{"formula": "(1 1 0) rock-salt InAs surface", "sg": "Fm-3m", "case": "12.0 Å film", "xc": "vdW-DF-cx", "density of states N(E) averaged over approximately E_F ± 0.2 eV [states/eV per atom]": 0.561}
{"formula": "CuAgZr", "sg": "P-6m2", "case": "Sc-for-Zr substitution (Sc_Zr), 1 in 12", "xc": "DFT-HSE06", "substitution energy [eV]": 0.0}
{"formula": "(1 0 0) SnCu2Au2 surface", "sg": "P4/mbm", "case": "10.4 Å film", "xc": "DFT-r2SCAN", "specific surface energy [J m⁻²]": 1.0}
{"formula": "MgLuAlO4", "sg": "R3m", "xc": "HISS", "CBM effective mass [m0]": 0.41}
{"formula": "Ga3In5Se5S3", "sg": "P3m1", "xc": "r2SCAN+D3(BJ)", "cell parameter a [Å]": 3.855, "lattice parameter c [Å]": 32.92}
{"formula": "TaHf2SSe5", "case": "neutral S on the Se site (S_Se) (site 2 of 5) in a sheet, 27-atom cell", "xc": "BEEF-vdW", "remark": "doubtful", "workfunction [eV]": 5.1}
{"formula": "La5As4Bi", "sg": "I4/mmm", "xc": "HSE12s", "calculated E_gap [eV]": 0.0}
{"formula": "(11-20) Cu2AgNi surface", "sg": "R3m", "case": "5.3 Å film", "xc": "DFT-PBEsol", "specific surface energy [J m⁻²]": 1.7}